Calculated properties

CNTi<sub>2</sub> [I4<sub>1</sub>/amd, tetragonal], titanium-vacancy-assisted migration of titanium-site zirconium, an ordered alloy by optB86b-vdW on r²SCAN geometries (remark: not checked against measurements) => solute–vacancy binding energy (positive = attractive) 0.14 eV